DFT results

With r2SCAN, we obtain for a (110)-oriented surface of wolframite-type magnesium tungstate in #13 (O termination above O) a filled surface-state level above Ev of 0.49 eV and a tensile surface stress τ averaged over in-plane directions of 1.8 N/m.
Calculations on a (100)-oriented surface of tetragonal Sr2FeSbO6 in #87 (2 O termination above Sr2FeSbO2) with r2SCAN+U yield a filled surface-state level above Ev of 0.60 eV and a tensile surface stress τ averaged over in-plane directions of 0.5 N/m.
Calculations on the (10-12) surface of ScAlTeO6 in P-31c (ending in 2 O over 2 O and AlTe) with r2SCAN yield a filled surface-state level above Ev of 0.95 eV, an onset of empty surface states below the bulk CB edge of 0.79 eV and a tensile surface stress τ averaged over in-plane directions of 1.0 N/m.
Calculations on a (10-1)-oriented surface of monoclinic zinc indium vanadium fluoride ZnInVF6 in #5 (F termination above ZnInVF4) with r2SCAN+U yield a filled surface-state level above Ev of 0.20 eV and a tensile surface stress τ averaged over in-plane directions of 0.0 N/m.
Calculations on a (10-12)-oriented surface of trigonal LaGaTeO6 in #163 (2 O termination above 2 O and GaTe) with r2SCAN yield a filled surface-state level above Ev of 0.83 eV, an onset of empty surface states below the bulk CB edge of 0.69 eV and a tensile surface stress τ averaged over in-plane directions of 1.2 N/m.
Calculations on the (10-11) surface of Sr6GaN5 in P63/mcm (ending in half a plane of GaN over Sr) with r2SCAN yield a filled surface-state level above Ev of 0.19 eV and a tensile surface stress τ averaged over in-plane directions of 0.1 N/m.
With r2SCAN, we obtain for the (010) surface of K2Cu(CO3)2 in Fdd2 (ending in O over O, half a plane of C and KO) a filled surface-state level above Ev of 0.34 eV and a tensile surface stress τ averaged over in-plane directions of 0.2 N/m.
With r2SCAN+rVV10, we obtain for a (11-1)-oriented surface of monoclinic C8H10BaN2O7 in #15 (H2O (out of CH4O2N) termination above CH, C (out of CO), O (out of CO), H, BaCO, CH2ON (out of CH4O2N) and CON) a filled surface-state level above Ev of 0.50 eV and a tensile surface stress τ averaged over in-plane directions of 0.3 N/m.
With r2SCAN, we obtain for a (10-11)-oriented surface of rhombohedral calcium nitride bromide in #166 (half a plane of Br termination above Ca) a filled surface-state level above Ev of 0.20 eV, an onset of empty surface states below the bulk CB edge of 0.17 eV and a tensile surface stress τ averaged over in-plane directions of 0.7 N/m.
Calculations on a (100)-oriented surface of orthorhombic lanthanum bismuth copper sulfide La2BiCuS5 in #62 (S termination above Bi) with r2SCAN yield a filled surface-state level above Ev of 0.59 eV and a tensile surface stress τ averaged over in-plane directions of 0.2 N/m.
With r2SCAN, we obtain for a (001)-oriented surface of triclinic yttrium hafnium oxide Y4Hf3O12 in #2 (2 O termination above Hf) a filled surface-state level above Ev of 0.57 eV and a tensile surface stress τ averaged over in-plane directions of -1.6 N/m.
Calculations on a (010)-oriented surface of meyerhofferite (CaB3O3(OH)5·H2O) (H termination above O2H) with r2SCAN+rVV10 yield a filled surface-state level above Ev of 0.17 eV, an onset of empty surface states below the bulk CB edge of 0.11 eV and a tensile surface stress τ averaged over in-plane directions of 0.0 N/m.
With r2SCAN, we obtain for a (001)-oriented surface of CaFe2O4-type BaLa2O4 (O termination above O and Ba) a filled surface-state level above Ev of 0.16 eV, an onset of empty surface states below the bulk CB edge of 0.17 eV and a tensile surface stress τ averaged over in-plane directions of -0.4 N/m.
Calculations on a (012)-oriented surface of monoclinic lanthanum tantalate (O termination above 2 O) with r2SCAN yield a filled surface-state level above Ev of 0.29 eV and a tensile surface stress τ averaged over in-plane directions of 1.8 N/m.
Calculations on a (001)-oriented surface of T′-lanthanum cuprate (half a plane of CuO2 termination above La) with r2SCAN yield a filled surface-state level above Ev of 0.13 eV and a tensile surface stress τ averaged over in-plane directions of -1.6 N/m.
Calculations on a (110)-oriented surface of monoclinic sodium disilicate in #14 (O termination above Na2O3) with r2SCAN yield a filled surface-state level above Ev of 1.39 eV and a tensile surface stress τ averaged over in-plane directions of -0.2 N/m.